## As₃LaMn₃Na₃O₁₅ (space group P6₃/m, #176)
r²SCAN+U results
energy separation between the spin-up and spin-down valence band maxima: 1.43 eV
CBM offset between the two spin channels: 1.41 eV